formula, symmetry, case, method, result, experiment
Nd4Sb3(310) surface, I-43d, -, r2SCAN+rVV10, γ_surf 1.10 J/m², -
ScNi4In, F-43m, "(331) surface, no spin", r2SCAN+rVV10, γ_surf 2.26 J/m², -
R-phase BiFeO3, -, -, r2SCAN+U+rVV10, maximum magnetic moment on an individual atom 3.89 μB; spontaneous magnetization 0.00 T; energy advantage of parallel spin alignment over the best alternative arrangement -218 meV per magnetic atom, "ordered moment = 3.7 μB (perovskite, for Fe, neutron diffraction); BiFeO3 (rhombohedral, R3c): saturation magnetisation = 0.00616 T (film, weak ferromagnetism, from M-H loop)"
Sc2O, I41/amd, compare: mixture, PBEsol against the same mixture relaxed again, formation energy with respect to competing phases (PBEsol) -65 meV/atom, -
CuMg2AlSe4, I-42m, -, Boltzmann equation in r2SCAN+rVV10, r2SCAN BTE coherent share of κ_lat at 300 K 2.00 %; κ_L anisotropy (max/min) at 300 K from the r²SCAN phonon BTE 1.02; 300 K lattice thermal conductivity (LTC) in the lowest-κ direction from r2SCAN Boltzmann transport calculations 5.84 W/(m·K); average phonon linewidth-to-frequency ratio at 300 K from the Boltzmann transport equation with r2SCAN 1.50 %; orientation-averaged phonon thermal conductivity at 300 K from r²SCAN Boltzmann transport calculations 5.93 W/(m·K), -
Cu2TiO3, Cmc21, -, HSE06 hybrid DFT, calculated direct band gap 3.01 eV, -
KHgSbS3, C2/c, -, r2SCAN meta-GGA, incompressibility 17 GPa, -
Ru2GeP, P21/c, -, isotropic Eliashberg theory in r2SCAN, T_c (isotropic Migdal–Eliashberg) 0.0 K, -